DFT results

Q: What does DFT (PBEsol) give for diffusion of the pair of substitutional Mn and a vacancy on Si sites along the (131) twin boundary in C54 TiSi2 (with a the shortest axis and c the longest) (remark: not checked against measurements)?
A: The energy barrier to migration along [101̄] is 1.41 eV, the in-plane migration barrier perpendicular to [101̄] is 1.92 eV, the excess migration barrier over bulk for the easiest direction is 0.67 eV and the migration barrier in the easiest direction minus the bulk's, plus the segregation energy is -1.19 eV.